DFT results

| formula | space group | method | volume per atom [Å³/atom] |
|---|---|---|---|
| O4RuW | Cmmm | BEEF-vdW | 11.3 |